Simulation summary

Q: What does HSE06 give for phosphorus on the vanadium site (P$_{V}$) in tetragonal zircon BiVO$_{4}$ (25% P substitution)?
A: The computed widest band gap in the vicinity of the Fermi level is 4.114 eV and the computed highest occupied to lowest unoccupied eigenvalue gap is 4.114 eV.

Task: estimate the HSE06 result for SrAg$_{2}$Al$_{2}$ [I4/mmm] (remark: doubtful: it includes the strain energy of another functional's geometry).
Answer: heat of formation -0.2 eV atom⁻¹